When diamond-cubic Ge (space group Fd-3m) is calculated with G₀W₀@r2SCAN (with r2SCAN's spin-orbit coupling added), the computed least direct gap by G0W0 with spin-orbit coupling is 0.67 eV and the computed excess of the least direct gap over the band gap by G0W0 with spin-orbit coupling is 0.00 eV. When A-type Y2O3 (space group P-3m1) is calculated with G₀W₀@r2SCAN (with r2SCAN's spin-orbit coupling added), the computed least direct gap by G0W0 with spin-orbit coupling is 6.51 eV and the computed excess of the least direct gap over the band gap by G0W0 with spin-orbit coupling is 0.18 eV. When tetragonal CsK$_3$Ge$_9$ (space group No. 107) is calculated with G₀W₀@r2SCAN (with r2SCAN's spin-orbit coupling added), the computed least direct gap by G0W0 with spin-orbit coupling is 2.14 eV and the computed excess of the least direct gap over the band gap by G0W0 with spin-orbit coupling is 0.13 eV. We ran G₀W₀@r2SCAN (with r2SCAN's spin-orbit coupling added) on tetragonal Ge$_2$SiAs$_4$ (space group No. 82) and found that its computed least direct gap by G0W0 with spin-orbit coupling is 0.79 eV and its computed excess of the least direct gap over the band gap by G0W0 with spin-orbit coupling is 0.32 eV. We ran G₀W₀@r2SCAN (with r2SCAN's spin-orbit coupling added) on rhombohedral Sb$_2$O$_3$ (antimony(III) oxide) (space group No. 167) and found that its computed least direct gap by G0W0 with spin-orbit coupling is 4.31 eV and its computed excess of the least direct gap over the band gap by G0W0 with spin-orbit coupling is 0.00 eV.